1. Td-WTe2, r2SCAN structure, axes a < b < c: DFT (PBEsol) (remark: without dispersion, so weakly bound layers or chains may lie too far apart; its Fermi surface is small, so slight doping could change this greatly) ⟨vF⟩ 2.77 ×10⁵ m/s
2. sinoite (Si2N2O), H in an interstitial position, net spin 1 μB at charge 0 and 0 μB at charge -1: DD-r2SCAN (remark: one charge is never the lowest (negative U)) offset ΔQ of the potential energy curve minima for charge states 0 and -1 3.51 amu^½ Å, maximum atomic displacement between charge states 0 and -1 1.43 Å
3. substrate-free ZrO2 film 8 cation layers thick, cut parallel to the (011) plane of the monoclinic P21/c crystal, with 3 × (O replaced by 2 F) on each face per 38 Å² cell: r2SCAN on r2SCAN+rVV10 geometries (remark: not checked against measurements) surface energy per unit area (mean of both faces, relative to the crystal and free HF and H2O at 0 K) -0.95 J/m2, formation energy relative to bulk monoclinic P21/c and gas-phase HF and H2O at 0 K -282.0 meV per cation, reaction energy ΔEr of the pristine film with HF, releasing H2O, per O replaced by 2 F (negative if favourable) -2.006 eV, vacuum-level difference ΔE_vac between the two sides (absolute value) 0.00 eV
4. clean copper (111) surface, bis(cyclopentadienyl)cobalt adsorbed, 0.88 nm² cell: transition-state theory on rev-vdW-DF2//r2SCAN+rVV10 (remark: this method missed its lab check on desorption) Arrhenius activation energy Ea,des for desorption of the intact molecule, T = 250 °C 0.95 eV, lg(k_des/s⁻¹), molecular desorption, T = 150 °C 5.7, lg(k_des/s⁻¹), molecular desorption, T = 250 °C 7.9, lg(k_des/s⁻¹), molecular desorption, T = 350 °C 9.3, lg(k_des/s⁻¹), molecular desorption, T = 450 °C 10.3
5. (101) surface of α-cristobalite SiO2 with a single-silanol density of 4.9 nm⁻², surface O atom (bonded to Si, and to Sn of the adsorbate; 0.4 Å below the adsorbate-free surface's top heavy atom) beside the adsorbed product of the step Sn-O-H* + HfCl4 → Sn-O-HfCl3* + HCl (earlier: SnCl4 binds at O-H and loses Cl as HCl, then H2O replaces the grafted group's Cl with OH, releasing HCl (three times)), coverage 0.61 per nm²: HSE06 ΔSCF on r2SCAN+rVV10 geometries (remark: its lab check passed, but had no case like this; the product may have lower forms) O 1s core-electron binding energy (CEBE) from the adsorbate-free substrate's vacuum level on a scale anchored to one measured line 537.50 eV, oxygen 1s core-electron binding energy shift (ΔCEBE) from the same level in the substrate -0.45 eV
6. a 2-atom Ru cluster on bare α-MoO3(010), unreacted with the surface: r2SCAN+rVV10 (remark: this method missed its lab check; may include a change of the surface itself; an atom lies within the surface) energy of the heaped or upright form less the flat-lying form 0.23 eV
7. wurtzite GaN with compensating vacancies on 2.08% of the cation sites and compensating vacancies on 2.08% of the N sites, stress-free, Ga47N47 cell: DFT-LDA (remark: the same calculation in r2SCAN+rVV10 missed its lab check; the gap is narrow, which makes responses unsure) ε∞ perpendicular to c 6.15, ε∞ parallel to c 6.06
8. the gas-phase reaction RuOF3 → RuF3 + O: r2SCAN+rVV10//PBE0-D3(BJ) (remark: not checked against measurements) heat of reaction, ΔH, at 298 K 439.3 kJ/mol
9. HfSiO4 in I41/amd, vacancy of Hf, net spin 0 μB at charge -2 and 1 μB at charge -3: r2SCAN meta-GGA (remark: one charge is never the lowest (negative U); less sure for a partly filled level; this method missed its lab check) (2-/3-) level relative to the valence band maximum 1.13 eV, (2-/3-) level's depth below the conduction band minimum 4.87 eV
10. β-Ga2O3 (space group C2/m) doped with 1.6×10²¹ cm⁻³ F (2.78% substitution on the O sublattice), periodic array of neutral dopants, site beside 3 Ga (1 of them tetrahedral), at the undoped r2SCAN lattice, site symmetry m, no spin-orbit coupling: TASK on r2SCAN geometries (remark: not checked against measurements) calculated band gap of the pristine host 4.058 eV
11. gas-phase PO2(OH) fragmenting into PO(OH) and atomic oxygen: ωB97M-V//ωB97X-D3(BJ) (remark: not checked against measurements) bond dissociation energy (BDE) at 0 K 4.85 eV
12. amorphous GaZnO_x (Ga/Zn = 5/1), Ga atom (neighbours O at 1.85, 1.92, 1.93, 1.98 and 2.02 Å; nearest metal Ga at 2.79 Å; 4.83 Å from the defect) at an O vacancy (charge +1; the missing O was bonded to 3 Ga and 1 Zn; nearest metals Ga at 1.6 Å, Ga at 1.9 Å, Zn at 2.6 Å, Ga at 2.8 Å and Ga at 3.6 Å): r2SCAN meta-GGA (remark: not checked against measurements; a learned potential made the glass; this method's Ga and In couplings were 30 to 70% too small in two measured radicals; the isotropic part lacks core polarization; this form is never the stable one in HSE06) isotropic ⁶⁹Ga hyperfine interaction A_iso 16.2 MHz, smallest-magnitude principal value of the ⁶⁹Ga hyperfine tensor 15.3 MHz, intermediate-magnitude principal component of the gallium-69 hyperfine interaction 15.3 MHz, gallium-69 principal hyperfine parameter A of largest magnitude 17.9 MHz